DFT results

With DFT (r2SCAN), we obtain for Si-rich a-SiN:H (13% H) containing one added Zn atom (in charge state 0, mean value across supercells) (remark: the glass is a bond-switching model) a net spin moment at the transition state of migration of 0 μ_B, a d_min(Zn–X), X = any atom, migration saddle point of 1.79 Å and a strain energy of the amorphous host at the migration saddle point of 4.00 eV.
Calculations on W_Ga with an additional H near the a-SiO₂/a-InGaZnO₄ interface, model 2 (at a depth of 4.0 Å in amorphous InGaZnO₄ from interface 1) with hybrid DFT (HSE06) (remark: one site in one model) yield a total spin moment in charge state +4 of 0.00 μ_B.
Calculations on hydrogen interstitial close to the amorphous ZrO₂/amorphous Al₂O₃ interface (on the a-ZrO₂ side, 2.8 Å from interface 1, bonds: 1 O at charge +1, 2 Zr at charge -1) with hybrid DFT (HSE06) (remark: one site in one model; its depth differs with its charge) yield a total spin moment in charge state +1 of 0.00 μ_B, a distance from the H atom to its nearest bonded neighbor, O, in the +1 charge state of 0.968 Å and an intrinsic atomic orbital (IAO) partial charge of H in charge state +1 of 0.40 e.
Calculations on a vacant O site with fluorine introduced, located close to where amorphous Al₂O₃ meets the (001) face of bixbyite In₂O₃ (0.0 Å from interface 1, on the bixbyite In₂O₃ side) with hybrid DFT (HSE06) (remark: one site in one model) yield a total spin moment in charge state +1 of 0.00 μ_B, a distance from the F atom to its nearest bonded neighbor, Al, in the +1 charge state of 1.78 Å and an intrinsic atomic orbital (IAO) partial charge of F in charge state +1 of -0.51 e.
Calculations on V_Ge near the fully strained Si₀.₇₅Ge₀.₂₅/Si(001) heterointerface (7.6 Å from interface 1 on the Si₀.₇₅Ge₀.₂₅ side, at a site with 2 Ge and 2 Si nearest neighbours) with hybrid DFT (HSE06) (remark: one site in one model) yield a total spin moment in charge state -1 of 1 μ_B, a d_min(Si-Ge) across the vacancy, q = -1 of 2.79 Å and a maximum Hirshfeld spin moment on a single atom (Si), charge state -1 of 0.33 μ_B.
Calculations on V_Si near the interface of SiO₂ on the polar faces of 4H-SiC (z = 3.2 Å on the 4H-SiC side of interface 1 (Si-face (0001) 4H-SiC against SiO₂), bonded to 4 C atoms) with hybrid DFT (HSE06) (remark: one site in one model) yield a total spin moment in charge state -2 of 2 μ_B, a d(C–C), shortest across the vacancy in the -2 charge state of 3.33 Å and a maximum Hirshfeld spin moment on a single atom (C), charge state -2 of 0.45 μ_B.
Calculations on tin on the zinc site with added hydrogen near the interface of a-Al₂O₃ on a-InGaZn₄O₇ (at a depth of 2.3 Å in amorphous InGaZn₄O₇ from interface 1) with hybrid DFT (HSE06) (remark: one site in one model) yield a total spin moment in charge state +3 of 0.00 μ_B.
With hybrid DFT (HSE06), we obtain for an O vacancy with 2 N in place of 2 O beside it near the interface of amorphous HfO2 on amorphous In2O3 (1.3 Å into the amorphous In2O3 from interface 1) (remark: one site in one model) a total spin moment in charge state +2 of 0.00 μ_B.
With hybrid DFT (HSE06), we obtain for Sn on Ga's site with added H near the interface of amorphous Al2O3 on amorphous InGa3Zn2O8 (0.7 Å into the amorphous InGa3Zn2O8 from interface 1) (remark: one site in one model) a total spin moment in charge state 0 of 0.00 μ_B.
Calculations on N_ad on free-standing ML 2H-MoTe₂ with hybrid DFT (HSE06) (remark: the same atoms are lower as another defect; such sites, shapes and spins missed their lab check) yield a N_↑ − N_↓ (q = -1) of 0.0 μ_B, a d(N–Te) to the nearest neighbour at q = -1 of 1.99 Å, a vertical distance of N above the outermost atomic plane, charge -1 of 0.13 Å and a net atomic charge of N from Bader analysis, charge state -1 of -1.29 e.
Calculations on an isolated Se atom on a suspended pristine bilayer of hexagonal SiO₂ (at the penetration transition state) with RPBE-D3(0) on r2SCAN+rVV10 geometries yield a magnetic moment from the integrated net spin density of 2 μ_B.
Calculations on oxygen interstitial close to the amorphous HfO₂/amorphous In₃GaZn₂O₈ interface (1.0 Å into the amorphous HfO2 from interface 1, bonded to 1 In + 2 O at charge +2, bonded to 1 Hf + 1 In + 1 Zn at charge -2) with hybrid DFT (HSE06) (remark: one site in one model) yield a total spin moment in charge state -1 of 1 μ_B, a distance from the O atom to its nearest bonded neighbor, Zn, in the -1 charge state of 2.063 Å, an intrinsic atomic orbital (IAO) partial charge of O in charge state -1 of -0.70 e and a maximum Hirshfeld spin moment on a single atom (O), charge state -1 of 0.60 μ_B.